With RPA@r²SCAN, we obtain for rhombohedral MgSc$_2$SiO$_6$ (space group R3) an E$_{form}$ of -3.4 eV atom⁻¹.

With GGA-PBEsol, we obtain for cubic IrCo$_7$ (space group Fm-3m) an E$_{form}$ of 0.0 eV atom⁻¹.

Calculations on HgBe4S2Te3 (space group R3m) with optB86b-vdW (remark: doubtful: it includes the strain energy of another functional's geometry) yield an E$_{form}$ of -0.4 eV atom⁻¹.

With mBEEF, we obtain for tetragonal Zr$_3$Cu$_2$ (space group I4/mmm) an E$_{form}$ of -0.1 eV atom⁻¹.

With HSE, we obtain for trigonal Rh$_2$In$_3$ (space group P-3m1) an E$_{form}$ of -0.5 eV atom⁻¹.

Calculations on orthorhombic Ca$_2$Mg$_4$PdPt$_3$ (space group Amm2) with GGA-PBEsol yield an E$_{form}$ of -0.7 eV atom⁻¹.

Calculations on tetragonal Pb$_3$SnSeTe$_3$ (space group P4/mmm) with SCAN (remark: doubtful: it includes the strain energy of another functional's geometry) yield an E$_{form}$ of -0.4 eV atom⁻¹.

Calculations on rhombohedral Cs$_2$AuBr (space group R-3m) with r²SCAN+D3(BJ) (remark: doubtful: it includes the strain energy of another functional's geometry) yield an E$_{form}$ of -1.2 eV atom⁻¹.

With MACE-MPA-0 (machine-learned potential), we obtain for tetragonal Zr$_2$Ge (space group I4/mcm) an E$_{form}$ of -0.7 eV atom⁻¹.

Calculations on cubic MnPd$_2$Ga (space group Fm-3m) with OFR2 yield an E$_{form}$ of -0.5 eV atom⁻¹. Experimentally, it has a formation enthalpy of -218 kJ/mol (L21).

Calculations on orthorhombic InAl$_4$P$_5$ (space group Imm2) with MACE-MPA-0 (machine-learned potential) yield an E$_{form}$ of -0.5 eV atom⁻¹.

Calculations on tetragonal Pd$_4$Zn$_3$Al (space group I4/mmm) with TM (remark: doubtful: the cell isn't fully relaxed) yield an E$_{form}$ of -0.6 eV atom⁻¹.

Calculations on rhombohedral cadmium carbodiimide (CdCN$_2$) (space group R-3m) with RPA@r²SCAN yield an E$_{form}$ of 0.1 eV atom⁻¹.

With r²SCAN+SOC, we obtain for orthorhombic TiWSi$_4$ (space group F222) an E$_{form}$ of -0.4 eV atom⁻¹.

With N12, we obtain for Ta3Si (space group I4/mmm) an E$_{form}$ of -0.2 eV atom⁻¹. As measured, Ta3Si (P42/n) has a formation enthalpy of -37 kcal/mol (298 K).

With HSE, we obtain for rhombohedral Ca$_2$HgZnS$_4$ (space group R3m) an E$_{form}$ of -1.3 eV atom⁻¹.

Calculations on Ge6MoWCo4 (space group I4/mmm) with PET-OMat-S (machine-learned potential) yield an E$_{form}$ of 0.1 eV atom⁻¹.

Calculations on tetragonal MgAgZn$_2$ (space group I4/mmm) with HSE yield an E$_{form}$ of -0.1 eV atom⁻¹.

Calculations on monoclinic MgScCuTe$_3$ (space group P2$_1$/m) with HSE (remark: doubtful: it includes the strain energy of another functional's geometry) yield an E$_{form}$ of -0.9 eV atom⁻¹.

Calculations on monoclinic In$_3$SbS$_3$ (space group Cm) with r²SCAN+SOC (remark: doubtful: it includes the strain energy of another functional's geometry) yield an E$_{form}$ of -0.5 eV atom⁻¹.

Calculations on monoclinic Pd$_3$PtIn$_4$ (space group Pm) with HSE yield an E$_{form}$ of -0.7 eV atom⁻¹.

With AM05, we obtain for tetragonal Mn$_2$CdSi (space group P4/mmm) (remark: doubtful: it includes the strain energy of another functional's geometry) an E$_{form}$ of 0.0 eV atom⁻¹.

Calculations on trigonal MgScTi (space group P3m1) with r²SCAN yield an E$_{form}$ of 0.1 eV atom⁻¹.

With r²SCAN, we obtain for Au2CuAl (space group P4/mmm) an E$_{form}$ of -0.3 eV atom⁻¹.

With DFT-LDA, we obtain for tetragonal InGaSn$_2$ (space group P4/mmm) (remark: doubtful: it relaxed to a cell whose proportions differ from the given one's by over 8%) an E$_{form}$ of 0.0 eV atom⁻¹.

With SevenNet-0+D3(BJ) (machine-learned potential), we obtain for trigonal GeGaSbSe (space group P3m1) an E$_{form}$ of -0.3 eV atom⁻¹.

With optB88-vdW, we obtain for rhombohedral CsNa$_2$InCl$_6$ (space group R3) (remark: doubtful: it includes the strain energy of another functional's geometry) an E$_{form}$ of -1.8 eV atom⁻¹.

Calculations on RbK3I4Br2Cl2 (space group P1) with GGA-PBEsol yield an E$_{form}$ of -1.4 eV atom⁻¹.

With r²SCAN, we obtain for rhombohedral Ba$_2$AgO$_2$I (space group R-3m) an E$_{form}$ of -2.1 eV atom⁻¹.

Calculations on AlGa3N2AsSb (space group Pmm2) with PET-MAD-S 1.6 (machine-learned potential) yield an E$_{form}$ of -0.2 eV atom⁻¹.

With vdW-DF3-opt2, we obtain for KZnAs (space group P-6m2) an E$_{form}$ of -0.5 eV atom⁻¹.

With rVV10, we obtain for NbZr3 (space group Pmm2) (remark: doubtful: it includes the strain energy of another functional's geometry) an E$_{form}$ of 0.1 eV atom⁻¹.